crystal	space group	system	method	result	measured
monoclinic BiUO4	No. 15	-	r2SCAN meta-GGA	density 10.22 g/cm³; energy above competing phases 2 meV/atom; cohesive energy 5.79 eV/atom	-
LiAl2B6	R-3m	-	DFT (PBE)	bulk modulus 175 GPa	-
rutile MoO2	-	-	r²SCAN+U	largest atomic moment 1.24 μB; magnetisation 0.67 T; size of the spin polarisation at Fermi level 100 %; lead of parallel spins over the best other order 95.5 meV per magnetic atom	-
polar corundum FeGaO3	-	-	r2SCAN meta-GGA	density 5.85 g/cm³; energy above competing phases 41 meV/atom; cohesive energy 5.05 eV/atom	FeGaO3 (Pna21): density = 5330 kg/m³
tetragonal LiAlSiS4	No. 82	-	r²SCAN+rVV10	net magnetic moment 0.00 μB per atom	-
monoclinic BaSr3SbI5	No. 10	species: H2O	r²SCAN+rVV10	energy given off on taking up H2O 1.93 eV per molecule; mass that the first step takes up as H2O 0.8 %	-
orthorhombic CeTa4B4	No. 71	-	DFT (PBE)	calculated band gap 0.00 eV	-
Li4Mn5O10	C2/m	-	r²SCAN+U	net magnetic moment 0.00 μB per atom	-
orthorhombic Rb2MgBe2S4	No. 21	-	DFT (PBE)	net magnetic moment 0.00 μB per atom	-
tetragonal Li2MnSe2	No. 111	-	r²SCAN+rVV10	largest atomic moment 4.20 μB; magnetisation 0.00 T; lead of parallel spins over the best other order -111.1 meV per magnetic atom	-
orthorhombic CdPt3O6	No. 65	-	r²SCAN+rVV10	net magnetic moment 0.00 μB per atom	-
Tl4InTe3	P1	-	DFT (PBEsol)	net magnetic moment 0.00 μB per atom	-